First-principles data

Crystal; Symmetry; System; Theory; Volume [Å3/atom]
orthorhombic W2MoO9; No. 65; +1% equibiaxial strain in (010); PET-MAD-S 1.6 (machine-learned potential); 15.1